First-principles data

orthorhombic bismuth metasilicate (Cmc2₁)
functional: GW (G0W0 from r²SCAN)
computed direct gap Eg^dir: 4.50 eV
quasiparticle weight at the valence band maximum: 0.78
renormalisation factor Z at the conduction-band minimum: 0.84
computed fundamental gap including spin–orbit effects: 4.19 eV
computed spin-orbit-corrected direct band-gap energy: 4.23 eV

CuTe₂Cl (P2₁/c)
functional: HSE06
computed direct gap Eg^dir: 1.55 eV
computed fundamental gap including spin–orbit effects: 1.17 eV
computed spin-orbit-corrected direct band-gap energy: 1.54 eV
measured: optical gap 1.2 eV (single crystal, 298 K, spectral reflectance)